[r²SCAN+rVV10] bare Pnma-NiSi(010) (shortest cell edge along b), N atom (bonded to 2 C and W, and to Si of the surface; one of 2 alike) of intact adsorbed W(NtBu)2(NMe2)2, surface coverage 0.44 nm⁻² (remark: the thin slab distorts; the surface is metastable, as it has a lower form; partly dissociated, with a bond stretched by over 18%): shortest bond length N-C = 1.46 Å, longest bond length N-C = 1.48 Å, bond length N-W = 2.34 Å, bond length N-Si (to the surface) = 1.82 Å, height above the adsorbate-free surface's top heavy atom = 1.9 Å